Simulation summary

Q: What does r2SCAN meta-GGA give for the vacancy–fluorine complex (Vac<sub>Al</sub>–F<sub>O</sub>) in corundum (alumina) (charge -2, atom: F with 3 Al at 1.87 to 2.09 Å, part of the defect)?
A: The Bader charge of F (ground state) is -0.92 e.

Task: estimate the r2SCAN on r2SCAN+rVV10 geometries result for an F atom (bonded to S, and to Hf of the surface) of intact adsorbed SF6 on hydroxylated m-HfO<sub>2</sub>(-111) slab with 2.3 singly coordinated and 2.3 bridge-bonded OH groups per nm² of surface (surface coverage 0.76 nm⁻²) (remark: less sure, as electrons probably drifted into a level that the hole pulls down).
Answer: Bader charge of F (with the core hole, counting its charge) 0.02 e and adsorbate's gain of Bader electrons with the core hole (which overstates the charge transfer) 0.09

Task: estimate the r2SCAN on r2SCAN+rVV10 geometries result for an F atom (bonded to W, and to Ru of the surface) of intact adsorbed WF6 on bare RuAl(110) surface (surface coverage 1.00 nm⁻²) (remark: partly dissociated, with a bond stretched by over 18%; at best metastable, as a reacted form is lower).
Answer: Bader charge of F (ground state) -0.63 e, Bader charge of F (with the core hole, counting its charge) -0.01 e and adsorbate's gain of Bader electrons with the core hole (which overstates the charge transfer) 0.66

Task: estimate the r2SCAN on r2SCAN+rVV10 geometries result for an F atom (bonded to C; one of 3 alike) of intact adsorbed hexafluorobutadiene on O-covered Mo(110) (0.50 ML, threefold sites, 2×1) (surface coverage 0.89 nm⁻²) (remark: a bond of the surface opens).
Answer: Bader charge of F (ground state) -0.66 e, Bader charge of F (with the core hole, counting its charge) 0.02 e, adsorbate's gain of Bader electrons with the core hole (which overstates the charge transfer) 0.52 and range of the initial-state F 1s shifts over the like atoms (highest less lowest) 0.06 eV

Q: What does r2SCAN meta-GGA give for F<sub>i</sub> diffusion in titanium nitride (Fm-3m, cubic) (F adjacent to 4 Ti and 2 N at the highest saddle of the three-dimensional diffusion path, with host N shifted out of lattice positions)?
A: The Bader charge of F is -0.78 e and the Bader volume of F is 7.6 Å³.

Q: What does r2SCAN on r2SCAN+rVV10 geometries give for an F atom (in BF2; bonded to B; one of 2 alike) of reacted BF3 (split into BF2 (on O) and F (on Si)) on amorphous SiO<sub>2</sub> surface with OH at an areal density of 4.1 nm⁻² (surface coverage 0.69 nm⁻²) (remark: one small patch, and a learned potential made the glass; the surface is metastable, as it has a lower form; other products may be lower)?
A: The Bader charge of F (ground state) is -0.83 e, the Bader charge of F (with the core hole, counting its charge) is 0.00 e and the adsorbate's gain of Bader electrons with the core hole (which overstates the charge transfer) is 0.15.

Task: estimate the r2SCAN on r2SCAN+rVV10 geometries result for an F atom (in a molecule with no bond to the surface; bonded to Cl; F-Cl 1.67 Å) of intact adsorbed ClF3 on Ru(0001)-p(2×2)-O (θ = 1/4, hcp sites) (surface coverage 0.99 nm⁻²) (remark: partly dissociated, with a bond stretched by over 18%; at best metastable, as a reacted form is lower; a charge-transfer final state, so the main line may lie higher).
Answer: Bader charge of F (with the core hole, counting its charge) 0.04 e and adsorbate's gain of Bader electrons with the core hole (which overstates the charge transfer) 0.94

Task: estimate the r2SCAN on r2SCAN+rVV10 geometries result for an F atom (in CF2; bonded to C; one of 2 alike) of reacted CF2 (inserted into a surface Si-Si bond) on Cl–Si(100)(2×1) with one Si–Cl bond per dimer atom (surface coverage 0.85 nm⁻²) (remark: other products may be lower).
Answer: Bader charge of F (ground state) -0.66 e, Bader charge of F (with the core hole, counting its charge) 0.04 e and adsorbate's gain of Bader electrons with the core hole (which overstates the charge transfer) 0.37

Task: estimate the r2SCAN meta-GGA result for interstitial F next to interstitial F in InGaZnO4 (P2/m) (Ga and Zn ordered in rows, charge -2, on the O site with 2 Ga at 1.90 Å and 2 Zn at 1.99 to 2.34 Å, atom: F with 2 Ga at 1.91 to 1.96 Å, 1 Zn at 2.23 Å and 3 O at 2.41 to 2.46 Å, part of the defect).
Answer: Bader charge of F (ground state) -0.80 e

Task: estimate the r2SCAN on r2SCAN+rVV10 geometries result for an F atom (bonded to Ta of the surface; one of 4 alike) of reacted SF6 (split into F2S (on Ta) and 4 × F (on Ta)) on bare cubic TaN(100), distorted (coverage 0.65 per nm²) (remark: the thin slab distorts; the surface is metastable, as it has a lower form; other products may be lower).
Answer: Bader charge of F (ground state) -0.68 e, Bader charge of F (with the core hole, counting its charge) 0.00 e, adsorbate's gain of Bader electrons with the core hole (which overstates the charge transfer) 0.40 and range of the initial-state F 1s shifts over the like atoms (highest less lowest) 0.13 eV

Task: estimate the r2SCAN on r2SCAN+rVV10 geometries result for an F atom (bonded to Si of the surface; accepting an H bond from N) of reacted MoF6 (split into F5H2MoN (with NH2 from the slab, with no bond to the surface) and F (on Si)) on β-Si<sub>3</sub>N<sub>4</sub> (0001) facet functionalized with NH<sub>2</sub> at 6.0/nm² and NH at 6.0/nm² (surface coverage 0.67 nm⁻²) (remark: other products may be lower).
Answer: Bader charge of F (ground state) -0.86 e, Bader charge of F (with the core hole, counting its charge) -0.05 e and adsorbate's gain of Bader electrons with the core hole (which overstates the charge transfer) 0.12

Q: What does r2SCAN on r2SCAN+rVV10 geometries give for an F atom (bonded to Ir of the surface; one of 3 alike) of reacted ClF3 (split into Cl (on Ir) and 3 × F (on Ir)) on Ir(111), with a quarter layer of O in fcc hollows (2×2) (coverage 0.98 per nm²) (remark: other products may be lower)?
A: The Bader charge of F (ground state) is -0.56 e, the Bader charge of F (with the core hole, counting its charge) is 0.02 e and the adsorbate's gain of Bader electrons with the core hole (which overstates the charge transfer) is 0.50.